DFT results

compound & symmetry & case & theory & result \\
\hline
Na₃AlAs₂ & Ibam, no. 72 & - & DFT (r2SCAN) & volume 24.1 Å³ per atom \\
NiMn₂N₂ & I4/mmm, no. 139 & - & DFT (r2SCAN) & density 6.70 g/cm³; energy above competing phases -4 meV/atom; cohesive energy 4.61 eV/atom; states at Fermi level 0.23 per eV per atom \\
spinel MnSc₂Se₄ & - & - & DFT (r2SCAN) & density 4.45 g/cm³; energy above competing phases -4 meV/atom; cohesive energy 4.74 eV/atom \\
Cu₂C₃S₃ & P-1, no. 2 & (1 1 0) surface & the study of adsorption in HSE06+D4 (starting from r2SCAN's structures) & adsorption energy of H by HSE06+D4 -0.42 eV \\